Simulation summary

- calcium selenate (space group I41/a, no. 88), O vacancy (V_O): DFT-HSE06 (remark: further charges may be stable) transition level (+2/0) above E_v 1.70 eV, transition level (+2/0) below E_c 4.08 eV
- SbO(AsO4) (space group P212121, no. 19), Sb self-interstitial (Sb_i): DFT-HSE06 transition level (+3/+1) above E_v 2.43 eV, transition level (+3/+1) below E_c 1.54 eV
- strontium titanate (space group R-3c, no. 167), O self-interstitial (O_i): DFT-HSE06 (remark: further charges may be stable; By its imaginary polar vibration the perfect crystal would distort at 0 K, and these numbers are for the undistorted form) transition level (0/-2) above E_v 2.26 eV, transition level (0/-2) below E_c 1.14 eV
- SrSc2(SeO3)4 (space group P-1, no. 2), Cl substitutional on O (Cl_O), site 2i at 0.15 0.65 0.9: DFT-HSE06 donor level (+1/0) above E_v 2.85 eV, donor level (+1/0) below E_c 2.78 eV, acceptor level (0/-1) above E_v 3.24 eV, acceptor level (0/-1) below E_c 2.38 eV
- Ba3NF3 (space group P21/m, no. 11), Ba self-interstitial (Ba_i): DD-RSH-CAM (remark: further charges may be stable) double donor level (+2/+1) above E_v 2.60 eV, double donor level (+2/+1) below E_c 0.87 eV, donor level (+1/0) above E_v 2.85 eV, donor level (+1/0) below E_c 0.62 eV
- BaNiO2 (space group Cmcm), F on O's site: DFT-HSE06 donor level (+1/0) above E_v 1.28 eV, donor level (+1/0) below E_c 1.40 eV, acceptor level (0/-1) above E_v 1.86 eV, acceptor level (0/-1) below E_c 0.82 eV
- AgMg2AlSe4 (space group I-42m, no. 121), F substitutional on Se (F_Se): DFT-HSE06 transition level (+1/-1) above E_v 2.14 eV, transition level (+1/-1) below E_c 0.77 eV
- disilicon dinitride oxide (space group Cmc21, no. 36), vanadium substitutional on Si: DFT-HSE06 donor level (+1/0) above E_v 1.56 eV, donor level (+1/0) below E_c 5.03 eV, acceptor level (0/-1) above E_v 3.25 eV, acceptor level (0/-1) below E_c 3.34 eV, double acceptor level (-1/-2) above E_v 6.26 eV, double acceptor level (-1/-2) below E_c 0.32 eV
- SrCa2P2 (space group P-3m1, no. 164), Mn substitutional on Ca (Mn_Ca): DFT-HSE06 donor level (+1/0) above E_v 0.13 eV, donor level (+1/0) below E_c 2.19 eV
- C32H28F6N8O4Zn (space group P-1), S on F's site, site 2i at 0.5 1.0 0.66: DD-RSH-CAM donor level (+1/0) above E_v 2.56 eV, donor level (+1/0) below E_c 4.64 eV, acceptor level (0/-1) above E_v 3.19 eV, acceptor level (0/-1) below E_c 4.01 eV
- 2H-silver cobalt oxide, Co self-interstitial (Co_i): DFT-HSE06 double donor level (+2/+1) above E_v 0.30 eV, double donor level (+2/+1) below E_c 2.47 eV, donor level (+1/0) above E_v 0.86 eV, donor level (+1/0) below E_c 1.91 eV
- AgGa3As2Se2 (space group P-4m2), O on As's site: DFT-HSE06 donor level (+1/0) above E_v 0.84 eV, donor level (+1/0) below E_c 0.11 eV
- Te2O3F2 (space group P-1), Nb on Te's site, site 2i at 0.12 0.4 0.22: DFT-HSE06 donor level (+1/0) above E_v 3.26 eV, donor level (+1/0) below E_c 1.40 eV, acceptor level (0/-1) above E_v 3.31 eV, acceptor level (0/-1) below E_c 1.35 eV
- Hf3O3N2 (space group Cmcm, no. 63), N self-interstitial (N_i): DFT-HSE06 (remark: further charges may be stable) transition level (+3/+1) above E_v 1.19 eV, transition level (+3/+1) below E_c 3.39 eV, donor level (+1/0) above E_v 1.54 eV, donor level (+1/0) below E_c 3.04 eV, acceptor level (0/-1) above E_v 1.99 eV, acceptor level (0/-1) below E_c 2.59 eV
- MgIn2SnAs4 (space group I-42m, no. 121), C substitutional on As (C_As): DFT-HSE06 acceptor level (0/-1) above E_v 0.03 eV, acceptor level (0/-1) below E_c 0.89 eV
- diamond (carbon), Al–Ge complex (Al_C–Ge_C): DFT-HSE06 donor level (+1/0) above E_v 2.52 eV, donor level (+1/0) below E_c 2.79 eV, acceptor level (0/-1) above E_v 3.08 eV, acceptor level (0/-1) below E_c 2.23 eV
- Sr2TiO(PO4)2 (space group Cc, no. 9), Al substitutional on Ti (Al_Ti): r2SCAN with HSE06 band edges (remark: further charges may be stable) acceptor level (0/-1) above E_v 1.57 eV, acceptor level (0/-1) below E_c 2.97 eV
- Hf3ZrO8 (space group P-1, no. 2), Zr vacancy (V_Zr): r2SCAN with HSE06 band edges (remark: further charges may be stable) donor level (+1/0) above E_v 0.65 eV, donor level (+1/0) below E_c 4.87 eV, transition level (0/-3) above E_v 1.80 eV, transition level (0/-3) below E_c 3.71 eV, transition level (-3/-4) above E_v 2.07 eV, transition level (-3/-4) below E_c 3.44 eV
- diamond cubic silicon (space group Fd-3m, no. 227), Zn interstitial (Zn_i): r2SCAN with HSE06 band edges (remark: further charges may be stable) donor level (+1/0) above E_v 0.87 eV, donor level (+1/0) below E_c 0.28 eV
- Ba8In8O19 (space group Cm, no. 8), O vacancy (V_O), site 4b at 0.22 0.11 0.26: DFT-HSE06 (remark: further charges may be stable) double donor level (+2/+1) above E_v 0.37 eV, double donor level (+2/+1) below E_c 2.14 eV, donor level (+1/0) above E_v 0.90 eV, donor level (+1/0) below E_c 1.61 eV, transition level (0/-2) above E_v 2.46 eV, transition level (0/-2) below E_c 0.05 eV
- Be5Te3Se2 (space group I-4m2), F on Te's site, site 4f at 0 0.5 0.64: DFT-HSE06 (remark: further charges may be stable) transition level (+1/-1) above E_v 1.87 eV, transition level (+1/-1) below E_c 0.79 eV
- CuAu-I ordered InGaAs2 (space group P-4m2), Si on In's site next to a vacancy of In, an ordered alloy: DFT-HSE06 acceptor level (0/-1) above E_v 0.16 eV, acceptor level (0/-1) below E_c 0.46 eV, double acceptor level (-1/-2) above E_v 0.47 eV, double acceptor level (-1/-2) below E_c 0.16 eV
- m-hafnium oxide, Mg–Ti complex (Mg_Hf–Ti_Hf): DFT-HSE06 (remark: Mg_Hf–Ti_Hf(-4) may not be converged) transition level (-3/-4) above E_v 5.64 eV, transition level (-3/-4) below E_c 0.04 eV
- SrZr(PO4)2 (space group P-1, no. 2), O vacancy (V_O), site 2i at 0.31 0.9 0.58: DFT-HSE06 (remark: further charges may be stable) transition level (+2/0) above E_v 3.18 eV, transition level (+2/0) below E_c 2.92 eV